HSE06 run on silicon, Pd_Si center, charge +1, spin 1/2, about C3v symmetry, nucleus: Si with 4 Si at 2.35 to 2.36 Å, 3.76 Å from the atom with the most spin, mean of 3 alike (remark: the isotropic part lacks core polarization) finished: ²⁹Si A-tensor principal component of least magnitude = -15.1 MHz, middle principal silicon-29 HFC value by magnitude = -15.7 MHz, silicon-29 hyperfine interaction along the principal axis of strongest coupling = -28.8 MHz